formula  case  theory  remark  segregation energy relative to the middle of the film (negative = favorable) [eV per Y]
free-standing (-111) slab of monoclinic (P21/c) Hf0.5Zr0.5O2 with 6 cation layers  Hf and Zr in alternate planes, bare, doped with 1 Y for Hf and 1 interstitial H per 44 Å² cell, dopants in the outermost cation layer  r2SCAN+rVV10  this method missed its lab check  -1.737